Compound, Symmetry, Functional, Bulk modulus [GPa]
Bi2Hg2TaO4F4, P21/c, r2SCAN+rVV10, 83
Ti₃TaO₈, #115, r2SCAN meta-GGA, 185
Sc₄GaGe₃O₄, #115, r2SCAN meta-GGA, 105
CsBaVSe4, Pnma, r2SCAN meta-GGA, 13
InSb₃O₆, #4, r2SCAN+rVV10, 31
BeGeN2, P-42c, r2SCAN meta-GGA, 212
Cs2Ni2Mo3O12, P213, r2SCAN+U, 50
Na2MgMnF6, Pna21, r2SCAN+U, 72
FeCoAs₂, #31, r2SCAN meta-GGA, 125
Tl₃InSb₂Te₂Se₄, #10, r2SCAN meta-GGA, 28
Zr2B2C, R-3m, DFT (PBEsol), 241
Ca₄Al₅O₁₀(AsO₄), #8, r2SCAN meta-GGA, 99
KZn₂ScO₄, #166, r2SCAN meta-GGA, 123
CaTi4(PO4)6, R-3, r2SCAN meta-GGA, 71
RuOs, #51, r2SCAN meta-GGA, 385
MgAuGa, P-62m, r2SCAN+rVV10, 91